Crystal	Space group	Functional	Barrier height for polarisation switching, upper bound [meV atom⁻¹]	Upper limit on the depth of the polar energy well [meV atom⁻¹]	Upper limit on the intrinsic ferroelectric switching field Esw [MV/cm]	E_nonpolar − E_polar [meV atom⁻¹]
Al2GeO4	Ama2	r²SCAN	177	169	72.1	177